First-principles data

HSE06 ΔSCF on r²SCAN+rVV10 geometries run on amorphous Al2O3 with 7.2 F per nm², surface Al atom (bonded to 3 O and F, and to Cl of the adsorbate; 3.0 Å below the adsorbate-free surface's top heavy atom) beside reacted HfCl4 (split into Cl3Hf (on F and O) and Cl (on Al)), coverage 0.90 per nm² (remark: its lab check passed, but had no case like this; one small patch, and a learned potential made the glass; the surface is metastable, as it has a lower form; its calibration, in a metal, may not carry over; other products may be lower) finished: aluminum 2p3/2 ionisation energy referred to the adsorbate-free surface's vacuum level after calibration against a single measured line = 81.04 eV
RPBE ΔSCF on r²SCAN+rVV10 geometries run on bare RuAl(110), surface Al atom (bonded to 6 Ru and 3 Al, and to Zn of the adsorbate; 0.1 Å below the adsorbate-free surface's top heavy atom; one of 2 alike) beside intact adsorbed ZnEt2, coverage 1.00 per nm² (remark: its lab check passed, but had no case like this; its calibration, in a metal, may not carry over; at best metastable, as a reacted form is lower) finished: EB(Al 2p3/2) (EF = 0, calibrated to one experimental line) = 71.68 eV
r²SCAN ΔSCF on r²SCAN+rVV10 geometries run on bare NiAl(110), surface Al atom (bonded to 6 Ni and 4 Al, and to F of the adsorbate; 0.1 Å above the adsorbate-free surface's top heavy atom; Al-Ni 2.46 to 2.65 Å, Al-Al 2.75 to 2.99 Å, Al-adsorbate F 1.87 Å; one of 2 alike) beside reacted SF6 (split into F3S (on Ni) and 3 × F (on Al)), coverage 1.08 per nm² (remark: its lab check passed, but had no case like this; its calibration, in a metal, may not carry over; other products may be lower) finished: EB(Al 2p3/2) (EF = 0, calibrated to one experimental line) = 72.90 eV